{"compound": "NiAs-type CuSn", "space_group": "P63/mmc", "system": "(10-10) surface", "method": "DFT (r2SCAN)", "remark": "on (10−10), nearest to Cu and Sn", "r2SCAN activation energy for H2O dissociation from the gas phase [eV]": 0.88, "H2O dissociation barrier relative to the adsorbed molecule at the r2SCAN level [eV]": 1.08, "r²SCAN transition state energy for dissociative chemisorption of H2O [eV]": 0.88, "H2O dissociated-state energy with the fragments next to each other (r2SCAN meta-GGA) [eV]": 0.07}
{"compound": "tetragonal Ni4Pt5 (301) surface", "space_group": "I4/mmm, no. 139", "method": "DFT (r2SCAN)", "remark": "on (301), with the saddle 0.05 eV below the gas", "r2SCAN activation energy for H2O dissociation from the gas phase [eV]": 0.00}